h-BN, substitutional beryllium impurity at the boron site paired with a boron antisite on the nitrogen site, at the measured lattice, charge 0, spin 1/2, about Cs symmetry, nucleus: N with 3 B at 1.45 Å, 3.3 Å from the atom with the most spin | r2SCAN on HSE06 geometries (remark: in a test radical the isotropic part was over 25% off the all-electron value) | ¹⁴N Fermi contact hyperfine constant 2.85 MHz | ¹⁴N dipolar HFCC A_dip (A∥ = A_iso + 2A_dip) 0.78 MHz
aqueous-phase B–O bond breaking in the BF2-OSi(OH)3 borosilicate-glass cluster model by HF and HCl, associative route in 1 M pre-associated etchant with 3 extra explicit solvent waters | PBE0-D3(BJ)/SMD//B3LYP-D4 (remark: this method missed its lab check; no saddle was found, so a constrained structure stands in for it) | ΔG_TS1 referenced to the separate reactants (B–F bond making and H transfer, T = 25 °C) 15.6 kJ mol⁻¹ | ΔG‡ for B-O bond cleavage via TS3 measured from the separated reactants at 25 °C 37.8 kJ mol⁻¹